compound  symmetry  case  functional  result
(110) plutonium antimonide surface  Fm-3m, No. 225  10.9 Å slab  PBEsol  mean nearest-neighbour distance 3.040 Å; film thickness t from the outermost nuclear positions 8.814 Å; minimum nearest-neighbour distance 2.999 Å
(001) germanium(IV) oxide surface  C2/m, No. 12  6.0 Å slab  HSE06  ionization energy 9.61 eV